## amorphous InGaZnO₄, In atom (neighbours O at 2.11, 2.11, 2.18, 2.24, 2.25 and 2.32 Å; nearest metal Zn at 2.93 Å; 4.83 Å from the defect) at an O vacancy (charge +1; the missing O was bonded to 1 Ga and 2 Zn; nearest metals Ga at 1.7 Å, Zn at 2.1 Å, Zn at 2.4 Å, Ga at 3.2 Å and Ga at 3.4 Å)
LAK on r2SCAN geometries results
remark: not checked against measurements; a learned potential made the glass; it may ionize in a larger cell; the isotropic part lacks core polarization; this form is never the stable one in HSE06
isotropic part of the ¹¹⁵In hyperfine tensor: 227 MHz
¹¹⁵In HFCC (smallest-magnitude principal component): 221 MHz
second-strongest principal hyperfine coupling to the indium-115 nucleus: 222 MHz
largest-magnitude principal value of the ¹¹⁵In hyperfine tensor: 238 MHz

## gaseous Au(PMe3)⁺, singlet, cation of: (trimethylphosphine)gold
ωB97X-D3(BJ) results
Au partial atomic charge (Hirshfeld): 0.36 e
Hirshfeld charge on the trimethylphosphine ligand: 0.64 e

## cubic Mo (space group No. 229), Li substitutional
RPBE on r2SCAN geometries results
remark: not checked against measurements
solution energy of Li relative to bulk Li: 1.10 eV

## CHNH₂* → CHNH* + H* on Al/Sc-terminated Al₃Sc(111)
RPBE//rev-vdW-DF2 results
activation energy (E_a) relative to the adsorbed reactant state: 1.23 eV

## surface-hydroxylated (0001) α-Al₂O₃ (areal density of bridging OH = 15.3 nm⁻²), Cl atom (bonded to Si; one of 4 alike) of intact adsorbed Si2Cl6, coverage 0.73 × 10¹⁴ cm⁻²
PBEsol ΔSCF on r2SCAN+rVV10 geometries results
remark: not checked against measurements; partly dissociated, with a bond stretched by over 18%; a bond of the surface opens
Cl 2p3/2 binding energy minus that of Cl bonded to Si in gaseous Si₂Cl₆: -2.77 eV

## Hf₀.₅Zr₀.₅O₂:(La,P) in the polar Pca2₁ phase, on 6.25% and 6.25% of cation sites respectively, relaxed lattice parameters and positions (zero stress), one Hf₁₄Zr₁₄La₂P₂O₆₄ SQS, no configurational averaging
DFT-r2SCAN results
remark: not checked against measurements; the polar phase is strongly distorted; a more distorted form of the stress-free polar phase is lower
average high-frequency dielectric constant ε_∞: 4.68

## bare Ru(0001), reaction Ru(EtCp)2 → C14H17Ru* + H* (by C-H scission; Ru(EtCp)2 = bis(ethylcyclopentadienyl)ruthenium) at a full inhibitor layer of pentanenitrile (bound by BuCN → C5H8N* + ½ H2; 2.5 per nm²), 1.57 nm² cell
optB88-vdW//r2SCAN+rVV10 results
remark: not checked against measurements; an unconfirmed saddle
TS energy relative to separated reactants: 0.06 eV
activation barrier relative to the adsorbed state: 1.13 eV
TS energy on the inhibited surface relative to that on the uninhibited surface, each at its best site: 1.74 eV

## orthorhombic Hf₀.₅Zr₀.₅O₂ sandwiched between W(001) electrodes, W atom (bonded to 1 O at 2.04 Å and 8 W at 2.60 to 3.27 Å; in the electrode's outer plane that the polarization points towards) in a stack
DFT-r2SCAN results
remark: one small model of the interface
W Bader charge (ground state): 0.34 e

## gas-phase dissociative electron attachment e⁻ + RuCpMe(CO)2 → RuCpMe(CO)⁻ + CO
ωB97M-V//ωB97X-D3(BJ) results
remark: not checked against measurements
reaction threshold energy from thermochemistry at 0 K: 0.65 eV

## Si(111) with a single hydrogen atom chemisorbed on each first-layer silicon atom, etch step (*Si)3SiCl + H2O(g) → (*Si)2SiCl(OH) + *SiH (H2O breaking the Si-Si back bond), 1.15 nm² supercell
RPBE//r2SCAN+rVV10 results
remark: not checked against measurements
initial-state adsorption energy E_ad (negative for binding): 0.02 eV
E(product) − E(separated reactants): 0.68 eV

## the sublimation In3(C2H6Sb)3(Me)6(s) → In3(C2H6Sb)3(Me)6(g) (C2H6Sb has SMILES [CH3][Sb-][CH3]), molecular crystal, space group P21/c, 4 formula units per primitive cell
r2SCAN+rVV10//rev-vdW-DF2 results
remark: the same calculation in rev-vdW-DF2 missed its lab check on differences between like compounds
static sublimation energy without vibrational contributions: 165.1 kJ/mol
Δ_subH at 298 K: 161.0 kJ/mol

## gaseous SeH(SiH3), name: hydrido(silyl)selenium
binary-encounter-Bethe (BEB) theory on Hartree-Fock orbitals with an ωB97M-V threshold results
remark: not checked against measurements
total electron ionization cross section at 10 eV: 0.145 Å²
total electron ionization cross section at 12 eV: 0.650 Å²
total electron ionization cross section at 15 eV: 1.94 Å²
total electron ionization cross section at 20 eV: 4.29 Å²
total electron ionization cross section at 30 eV: 7.18 Å²
total electron ionization cross section at 50 eV: 8.93 Å²